bare Ru(0001), reaction [C4H10O3P]H* + Hf(NEtMe)4 → [C4H10O3P]Hf(NEtMe)3* + HNEtMe (Hf(NEtMe)4 = tetrakis(ethylmethylamido)hafnium) at a full inhibitor layer of butylphosphonic acid (bound by BuPO3H2 → PC4H10O3* + ½ H2; 5.7 per nm²), less one molecule per cell,, 1.57 nm² cell, gas at 10 Pa by transition-state theory on r2SCAN+rVV10 (remark: not checked against measurements; a chelated product may be lower; a higher saddle may lie on the way; a product has no bond to the surface, and might desorb; from a constrained structure, not a true saddle; the reference layer relaxed to a lower form; with estimated vibrations) -> log10 of the back-reaction rate constant in s⁻¹ at 250 °C -11.8
W (110), bare, reaction Hf(MeCp)2Me(OMe) → C14H19HfO* + H* (by C-H scission; Hf(MeCp)2Me(OMe) = methoxo(methyl)bis(methylcyclopentadienyl)hafnium) at a full inhibitor layer of butanal (bound by butanal → C4H7O* + ½ H2; 4.0 per nm²), 1.48 nm² periodic slab, gas held at 10 Pa by transition-state theory on r2SCAN+rVV10 (remark: not checked against measurements; a product has no bond to the surface, and might desorb; with estimated vibrations) -> log10 of the back-reaction rate constant in s⁻¹ at 250 °C 3.9
clean TiN (100) facet, reaction Mo(NtBu)2(NMe2)2 → Mo(NtBu)2(NMe2)* + NMe2* (Mo(NtBu)2(NMe2)2 = bis(tert-butylimido)bis(dimethylamido)molybdenum) at a full inhibitor layer of 3-hexyne (bound by hexyne → C6H9* + ½ H2; 2.8 per nm²), 1.78 nm² periodic slab, gas held at 10 Pa by transition-state theory on optB88-vdW//r2SCAN+rVV10 (remark: not checked against measurements; a product has no bond to the surface, and might desorb; an unconfirmed saddle; its electronic state is in doubt; other bonds change too; the inhibitors move aside, over an unknown barrier; with estimated vibrations) -> log10 of the back-reaction rate constant in s⁻¹ at 250 °C 0.4
bare Pt(111), reaction Ru(chd)(CO)3 → C9H7O3Ru* + H* (by C-H scission; Ru(chd)(CO)3 = tricarbonyl(1,3-cyclohexadiene)ruthenium), 1.07 nm² cell, gas at 10 Pa by transition-state theory on rev-vdW-DF2//r2SCAN+rVV10 (remark: this method missed its lab check on sticking probabilities; its electronic state is in doubt; other bonds change too; with estimated vibrations) -> log10 of the back-reaction rate constant in s⁻¹ at 250 °C 4.1
amorphous HfO2 with 6.7 OH/nm², reaction O-H* + WCl5 → O-WCl4* + HCl, 1.19 nm² periodic slab, gas held at 10 Pa by transition-state theory on HSE06-D3(BJ)//r2SCAN+rVV10 (remark: r2SCAN+rVV10 missed its lab check on sticking probabilities; a higher saddle may lie on the way; one patch of a glass that a learned potential made; other bonds change too; the saddle may be that of another motion; with estimated vibrations) -> log10 of the back-reaction rate constant in s⁻¹ at 250 °C 12.5, base-10 logarithm of the reactive sticking coefficient, 250 °C 0.0
amorphous Si3N4 with 4.3 NH2 and 4.3 NH per nm², reaction N-H* + Hf(NEtMe)4 → N-Hf(NEtMe)3* + HNEtMe (Hf(NEtMe)4 = tetrakis(ethylmethylamido)hafnium) at a full inhibitor layer of acetic acid (bound by AcOH + NH2* → C2H3O2* + NH3; 4.3 per nm²), 1.16 nm² cell, gas at 10 Pa by transition-state theory on r2SCAN+rVV10 (remark: not checked against measurements; its edge-sharing tetrahedra may be unusually reactive; one patch of a glass that a learned potential made; the slab has a lower form; with estimated vibrations) -> log10 of the back-reaction rate constant in s⁻¹ at 250 °C 6.0, base-10 logarithm of the reactive sticking coefficient, 250 °C -20.8
Mo (110), bare, reaction C2H5S* → C2H5* + S* at a full inhibitor layer of diethyl sulfide (bound by Et2S → C2H5S* + C2H5*; 2.6 per nm²), 1.54 nm² supercell by transition-state theory on rev-vdW-DF2//r2SCAN+rVV10 (remark: r2SCAN+rVV10 missed its lab check on layers' densities and losses; other bonds change too; the products may lie far above their lowest places; the reference surface relaxed to a lower form) -> log10 of the back-reaction rate constant in s⁻¹ at 250 °C 5.0
amorphous Al2O3 with 7.2 OH/nm², reaction O-H* + SiH3Me → O-SiH2Me* + H2 (SiH3Me = methylsilane), 1.11 nm² periodic slab, gas held at 10 Pa by transition-state theory on optB88-vdW//r2SCAN+rVV10 (remark: r2SCAN+rVV10 missed its lab check on sticking probabilities; a higher saddle may lie on the way; one patch of a glass that a learned potential made; other bonds change too; the slab has a lower form) -> log10 of the back-reaction rate constant in s⁻¹ at 250 °C -1.1, base-10 logarithm of the reactive sticking coefficient, 250 °C -7.9
bare C54-TiSi2(001), reaction Ru(chd)(CO)3 → C9H7O3Ru* + H* (by C-H scission; Ru(chd)(CO)3 = tricarbonyl(1,3-cyclohexadiene)ruthenium), 1.57 nm² cell, gas at 10 Pa by transition-state theory on optB88-vdW//r2SCAN+rVV10 (remark: r2SCAN+rVV10 missed its lab check on sticking probabilities; the product is barely a minimum; the slab has a lower form; with estimated vibrations) -> log10 of the back-reaction rate constant in s⁻¹ at 250 °C 10.8
amorphous Ta2O5 with 4.7 OH/nm², reaction O-H* + Hf(NMe2)4 → O-Hf(NMe2)3* + HNMe2 (Hf(NMe2)4 = tetrakis(dimethylamido)hafnium) at a full inhibitor layer of trimethoxy(propyl)silane (bound by Si(nPr)(OMe)3 + H* → SiC5H13O2* + CH4O; 1.6 per nm²), 1.27 nm² periodic slab, gas held at 10 Pa by transition-state theory on r2SCAN+rVV10 (remark: not checked against measurements; one patch of a glass that a learned potential made; other bonds change too; the slab has a lower form; with estimated vibrations) -> log10 of the back-reaction rate constant in s⁻¹ at 250 °C 7.5, base-10 logarithm of the reactive sticking coefficient, 250 °C 0.0
amorphous MoO3 slab with a surface OH density of 4.1 per nm², modeling the native oxide on molybdenum, reaction C3H9OSi* + H2 → C3H10OSi + H* at a full inhibitor layer of (dimethylamino)trimethylsilane (bound by SiMe3(NMe2) + H* → SiC3H9* + C2H7N; 2.7 per nm²), 1.46 nm² periodic slab, gas held at 10 Pa by transition-state theory on ωB97M-V//r2SCAN+rVV10 (remark: r2SCAN+rVV10 missed its lab check on layers' densities and losses; a higher saddle may lie on the way; one patch of a glass that a learned potential made) -> log10 of the back-reaction rate constant in s⁻¹ at 250 °C 4.5
amorphous SiO2 with 4.1 OH/nm², reaction O-H* + InCp → O-In* + CpH (InCp = (cyclopentadienyl)indium), 1.45 nm² periodic slab, gas held at 10 Pa by transition-state theory on rev-vdW-DF2//r2SCAN+rVV10 (remark: this method missed its lab check on sticking probabilities; one patch of a glass that a learned potential made; the slab has a lower form) -> log10 of the back-reaction rate constant in s⁻¹ at 250 °C 7.9, base-10 logarithm of the reactive sticking coefficient, 250 °C -3.1
Cu (111), bare, reaction [CH2O3S]H* + RuO4 → [CH2O3S]ORuO2(OH)* at a full inhibitor layer of methanesulfonic acid (bound by MeSO3H → CH3SO3* + ½ H2; 5.4 per nm²), 1.48 nm² periodic slab, gas held at 10 Pa by transition-state theory on optB88-vdW//r2SCAN+rVV10 (remark: not checked against measurements; an unconfirmed saddle; the reference layer relaxed to a lower form; with estimated vibrations) -> log10 of the back-reaction rate constant in s⁻¹ at 250 °C -4.4, base-10 logarithm of the reactive sticking coefficient, 250 °C -12.1
amorphous TiO2 with 4.1 OH per nm², reaction O-H* + Mo(PhEt)2 → O-Mo(PhEt)(PhEt·H)* (Mo(PhEt)2 = bis(ethylbenzene)molybdenum), 1.46 nm² cell, gas at 10 Pa by transition-state theory on HSE06-D3(BJ)//r2SCAN+rVV10 (remark: r2SCAN+rVV10 missed its lab check on sticking probabilities; a lower path may exist; a spin crossing wasn't calculated; a structure isn't fully relaxed; its electronic state is in doubt; one patch of a glass that a learned potential made; the path was followed in a higher electronic state) -> log10 of the back-reaction rate constant in s⁻¹ at 250 °C 1.4
hydroxylated monoclinic ZrO2 (-111) surface with a bridging OH density of 4.5 nm⁻², reaction O-H* + HfCp(NMe2)3 → O-Hf(C5H5)(NMe2)2* + HNMe2 (HfCp(NMe2)3 = (cyclopentadienyl)tris(dimethylamido)hafnium), 1.33 nm² periodic slab, gas held at 10 Pa by transition-state theory on r2SCAN+rVV10 (remark: this method missed its lab check on sticking probabilities; a lower, reacted state exists) -> log10 of the back-reaction rate constant in s⁻¹ at 250 °C -12.5, base-10 logarithm of the reactive sticking coefficient, 250 °C 0.0
AlN(0001), with NH2 on three in four of the top Al atoms and NH3 on the rest, reaction N-H* + Ru(cymene)(chd) → N-Ru(cymene)(chd·H)* (Ru(cymene)(chd) = (1,3-cyclohexadiene)(p-cymene)ruthenium), 1.00 nm² cell, gas at 10 Pa by transition-state theory on r2SCAN+rVV10 (remark: this method missed its lab check on sticking probabilities; a higher saddle may lie on the way; a lower path may exist; crowded by its periodic images; includes a surface proton's move; the polar slab has an unscreened field) -> log10 of the back-reaction rate constant in s⁻¹ at 250 °C 5.7